Simulation summary

potassium pentafluoromanganate(III) (space group P4/mmm)
functional: DFT-PBEsol
remark: not the ground state
highest zone-center phonon frequency of the computed cell: 547.3 cm^-1
max. atomic spin moment m_s: 3.646 μ_B

Pb₆Sn₂Te₅S₃ (space group Cm)
functional: PET-MAD-S 1.6 (machine-learned potential)
highest zone-center phonon frequency of the computed cell: 224.4 cm^-1

K2Ge2F4ICl (space group Pm)
functional: DFT-PBEsol
highest zone-center phonon frequency of the computed cell: 524.9 cm^-1
mixing energy relative to KGeF₂Cl and KGeF₂I in the P21/m structure: 14.52 meV atom⁻¹

Ge₅Sb₃ (space group Pm3̄m)
functional: DFT-PBEsol
highest zone-center phonon frequency of the computed cell: 159.1 cm^-1

Pb₃MgZnSn₃S₈ (space group Cm)
functional: PET-MAD-S 1.6 (machine-learned potential)
highest zone-center phonon frequency of the computed cell: 312.2 cm^-1

LaYRu₂Pb₂Si₂ (space group P1̄)
functional: PET-OMat-S (machine-learned potential)
highest zone-center phonon frequency of the computed cell: 410.4 cm^-1
mixing energy relative to LaRuPbSi and YRuPbSi in the P21/m structure: 5.524 meV atom⁻¹

Ba2HfZrF12 (space group C222)
functional: DFT-PBEsol
highest zone-center phonon frequency of the computed cell: 560.4 cm^-1
mixing energy relative to BaZrF₆ and BaHfF₆ in the Cmme structure: -0.066 meV atom⁻¹
G_VRH: 27.27 GPa
Young's modulus (Voigt–Reuss–Hill average): 73.13 GPa
polycrystalline Poisson's ratio ν (Hill average): 0.341
longitudinal sound velocity v_l (polycrystalline): 4.543 km s⁻¹

Fr₄Zn₂Cd₂SbAs₃ (space group Imm2)
functional: PET-MAD-S 1.6 (machine-learned potential)
highest zone-center phonon frequency of the computed cell: 231.3 cm^-1
mixing energy relative to Fr₂ZnCdAs₂ and Fr₂ZnCdSb₂ in the P6̄m2 structure: 23.76 meV atom⁻¹

SbVO₄ (space group I4₁/a)
functional: PET-MAD-S 1.6 (machine-learned potential)
highest zone-center phonon frequency of the computed cell: 753.7 cm^-1

CdHg₆SeTeS₅ (space group Cm)
functional: PET-OMat-S+D3(BJ) (machine-learned potential)
highest zone-center phonon frequency of the computed cell: 273.1 cm^-1
mixing energy relative to CdHg₆SeTe₆ and CdHg₆SeS₆ in the Imm2 structure: 4.099 meV atom⁻¹

La6Ni4N6Sb3P (space group Amm2)
functional: PET-OMat-S (machine-learned potential)
highest zone-center phonon frequency of the computed cell: 753.5 cm^-1
mixing energy relative to La₃Ni₂N₃P₂ and La₃Ni₂N₃Sb₂ in the I4/mmm structure: -2.603 meV atom⁻¹

Ta5Ti3Si8 (space group Cm)
functional: PET-OMAD-S (machine-learned potential)
highest zone-center phonon frequency of the computed cell: 472.5 cm^-1
mixing energy relative to TiSi and TaSi in the Pnma structure: -17.75 meV atom⁻¹

Sc₄TaP₃N₂ (space group Imm2)
functional: MACE-MPA-0 (machine-learned potential)
highest zone-center phonon frequency of the computed cell: 400.1 cm^-1

pyrite-type zinc diselenide
functional: DFT-PBEsol
highest zone-center phonon frequency of the computed cell: 263.1 cm^-1

Ti₃VS₈ (space group Immm)
functional: MACE-MPA-0 (machine-learned potential)
highest zone-center phonon frequency of the computed cell: 363.6 cm^-1

GaBAl3N5 (space group Cm)
functional: DFT-PBEsol
highest zone-center phonon frequency of the computed cell: 930.4 cm^-1